1. rock salt HfC: DFT-LDA density of states within about 0.2 eV of the Fermi level 0.147 states/eV per atom
2. HfTiNbN3 in Imm2, (010) surface, 4.4 Å film: vdW-DF density of states within about 0.2 eV of the Fermi level 0.504 states/eV per atom
3. VWSi$_{4}$ in Cmmm, orthorhombic, (010)-oriented surface, slab thickness = 7.8 Å: r²SCAN+rVV10 density of states within about 0.2 eV of the Fermi level 0.602 states/eV per atom
4. Y$_{2}$In in P6$_{3}$/mmc, hexagonal, (10-10)-oriented surface, slab thickness = 4.6 Å: DFT (PBE) density of states within about 0.2 eV of the Fermi level 1.104 states/eV per atom